formula; space group; functional; result
WMo3Te2Se6; P-6m2; r2SCAN+rVV10; "density of states effective mass for electrons 2.7 mₑ; CB effective density of states at 300 K 1.1e+20 cm⁻³; energy offset of the second conduction band from the first 0.00 eV; m_h* 0.91 mₑ; DOS effective mass m*_DOS (holes) 1.7 mₑ; effective DOS N_v (T = 300 K) 5.6e+19 cm⁻³"
Am2GaSbO7; #74; r2SCAN meta-GGA; "density of states effective mass for electrons 2.9 mₑ; CB effective density of states at 300 K 1.3e+20 cm⁻³; energy difference from the first conduction band to the next with the same spin 0.14 eV; separation between the spin-up and spin-down conduction band minima 0.76 eV; m_h* 3.6 mₑ; DOS effective mass m*_DOS (holes) 4.1 mₑ"